DFT (PBE) run on C2 Si1 Ti1 (No. 156), Ta dopant on a Ti site (Ta_Ti) (site 1 of 2), substitution level 1/8 finished: ΔE_sub = 0.56 eV
DFT (PBEsol) run on Ni1 Si1 (1 1 0) (No. 59), 8.8 Å thick finished: DOS within ~0.2 eV of EF = 0.252 states/eV per atom
DFT (PBE) run on ordered In0.6Ga0.4P0.8As0.2 (No. 8), Te dopant on a P site (Te_P) (site 2 of 4), substitution level 1/12 finished: unit-cell parameter a = 7.259 Å, cell length b = 4.179 Å, c lattice constant = 17.08 Å, ⟨dNN⟩ (dopant site, 4-fold coordination) = 2.828 Å, relative variation of the volume per atom = 3.339 %
DFT (PBEsol) run on geikielite (MgTiO3), (11-20)-oriented surface, 10.1 Å thick finished: VBM depth below vacuum = 6.89 eV
MACE-MPA-0 (machine-learned potential) run on YAlSi (Cmcm), (100) surface, 8.0 Å film finished: surface formation energy = 1.23 J/m²
B3LYP run on ordered KTa0.5Nb0.5O3 (No. 225), neutral K vacancy defect (v_K), 40-atom simulation cell (remark: doubtful) finished: net spin magnetic moment per cell = 1 Bohr magnetons
MACE-MPA-0 (machine-learned potential) run on β-Sn (1 1 0) (No. 141), 16.5 Å thick finished: surface formation energy = 0.46 J/m² [experiment: Sn (I41/amd): mean surface energy 0.68 J/m² (at the melting point)]
MACE-MPA-0 (machine-learned potential) run on ordered Cd0.5Zn0.5S (11-20) (No. 156), 5.9 Å thick finished: surface formation energy = 0.33 J/m²
LAK run on ordered Zr0.5Ti0.5N (No. 166), neutral Ti vacancy defect (v_Ti), 28-atom simulation cell finished: DOS within ~0.4 eV of EF = 0.282 states/eV per atom
hybrid DFT (HSE06) run on C2 Ca1 (0 0 1) (No. 139), 9.5 Å thick finished: calculated minimum direct band gap = 3.146 eV
DFT (r2SCAN) run on Cd1 P2 (No. 98), Ge dopant on a P site (Ge_P), substitution level 1/16 finished: unit-cell parameter a = 7.782 Å, c lattice constant = 4.496 Å, ⟨dNN⟩ (dopant site, 2-fold coordination) = 2.359 Å, relative variation of the volume per atom = 1.022 %
revPBE run on C1 Hf4 N3 (No. 166) finished: DOS within ~0.2 eV of EF = 0.260 states/eV per atom